{"compound": "RuSiO5", "space_group": "P1, #1", "method": "r²SCAN+rVV10", "crystallographic density Dx [g/cm3]": 4.01, "E_hull (compound itself excluded from the hull) [meV/atom]": 101, "cohesive energy [eV/atom]": 5.43, "DOS(EF) [per eV per atom]": 0.23}